[r²SCAN] Co2P in Fm-3m, no spin: density = 7.43 g/cm³, cohesive energy = 4.73 eV/atom, states at Fermi level = 0.445 per eV per atom [experimental value: Co2P (Pnma): density 7.55 g/cm³ (theoretical density)]
[r²SCAN] B3Nb in P6_3/mmc: net moment = 0.00 μB per atom
[r²SCAN] Be2C2Hf in P-3m1: density = 7.98 g/cm³, energy above competing phases = 54 meV/atom, cohesive energy = 6.39 eV/atom, states at Fermi level = 0.05 per eV per atom
[r²SCAN] CeZr4N5 in R-3m: net moment = 0.00 μB per atom